Hf2MoAg in P4/mmm, tetragonal / r2SCAN / average Hf Bader charge 1.19 e / average Mo Bader charge -1.23 e / average Ag Bader charge -1.15 e
C24H24Cu2N6O12 in P-1 / r2SCAN+rVV10 / average N Bader charge -0.58 e / average H Bader charge 0.20 e / average Cu Bader charge 1.22 e / average C Bader charge 0.31 e / average O Bader charge -0.92 e
AgSn4(PO4)6 in P-1, triclinic / r2SCAN / average Ag Bader charge 1.10 e / average Sn Bader charge 2.78 e / average P Bader charge 3.91 e / average O Bader charge -1.49 e
BaSrMgSn in F-43m / r2SCAN / average Ba Bader charge 1.04 e / average Sr Bader charge 1.27 e / average Mg Bader charge -0.36 e / average Sn Bader charge -1.95 e